Computed values

(11-20) RbScHgBr6 surface (P312, #149), 3.5 Å thick layer by HSE06 → γ_surf 0.08 J/m²
HfAgGe2 (P4/nmm), (100) surface, 5.8 Å film by r²SCAN → γ_surf 1.57 J/m²